DFT results

Formula, System, Functional, Remark, ΔE(triplet → singlet) excluding zero-point energy [eV]
gaseous TaF(NH2)⁻, "triplet, anion of: amidofluorotantalum", r2SCAN-D4//ωB97X-D3(BJ), "the singlet is spin-contaminated, so the true gap is probably about twice this; a ground state's spin is unsure", -0.06
gaseous Mo(NtBu)H2, name: (tert-butylimido)dihydridomolybdenum, PBE0-D3(BJ)//ωB97X-D3(BJ), "the singlet is spin-contaminated, so the true gap is probably about twice this", 0.37
gaseous SeO, name: selenium monoxide, PBE0-D3(BJ)//ωB97X-D3(BJ), "the singlet is spin-contaminated, so the true gap is probably about twice this", 0.31
gaseous TiCpH2⁻, "triplet, anion of: (cyclopentadienyl)dihydridotitanium", PBE0-D3(BJ)//ωB97X-D3(BJ), "the singlet is spin-contaminated, so the true gap is probably about twice this", 0.30
gaseous TiF2, name: titanium difluoride, ωB97M-V//ωB97X-D3(BJ), "the singlet is spin-contaminated, so the true gap is probably about twice this", 0.33
gaseous TaH2Cl, name: chlorodihydridotantalum, PBE0-D3(BJ)//ωB97X-D3(BJ), "the singlet is spin-contaminated, so the true gap is probably about twice this", 0.26
gaseous In(OH2)⁻, "triplet, in loosely held pieces, anion of: aquaindium", PBE0-D3(BJ)//ωB97X-D3(BJ), "the singlet is spin-contaminated, so the true gap is probably about twice this", 0.15
gaseous RhCl(PF3), name: chloro(trifluorophosphine)rhodium, r2SCAN-D4//ωB97X-D3(BJ), a ground state's spin is unsure, 0.15
gaseous Te(OH)⁺, "triplet, cation of: hydroxotellurium", PBE0-D3(BJ)//ωB97X-D3(BJ), "the singlet is spin-contaminated, so the true gap is probably about twice this", 0.30
gaseous TaHF⁻, "triplet, anion of: fluorohydridotantalum", B2GP-PLYP-D3(BJ)//ωB97X-D3(BJ), "the singlet is spin-contaminated, so the true gap is probably about twice this; spin-contaminated", 0.19
gaseous Sn(vinyl)⁻, "triplet, anion of: vinyltin", PBE0-D3(BJ)//ωB97X-D3(BJ), "the singlet is spin-contaminated, so the true gap is probably about twice this", 0.21
gaseous PdOBr⁻, "triplet, anion of: bromooxopalladium", ωB97M-V//ωB97X-D3(BJ), "the singlet is spin-contaminated, so the true gap is probably about twice this", 0.29